Calculated properties

According to r²SCAN, the (100) surface of MgPt2In [I4/mmm] (10.4 Å film) has a density of states within about 0.2 eV of the Fermi level of 0.384 states/eV per atom.

At the r²SCAN+D4 level, a sulfur-for-tellurium substitution (S(Te)) in Cd2HgSe2Te [Imm2, no. 44] (sublattice concentration 1/5) shows a computed widest gap near the Fermi level of 0.407 eV and a computed gap between filled and empty levels of 0.407 eV.

According to HSE, In2MnTeO8 [Cmmm, no. 65] has a net magnetic moment of 0.2 μB/atom.

At the GGA-PBEsol level, a (100)-cut slab of ZrCoBC (thickness: approx. 10 Å, indexing: ordered cell, substitution: Fe for outermost Co) shows a work function of 4.3 eV.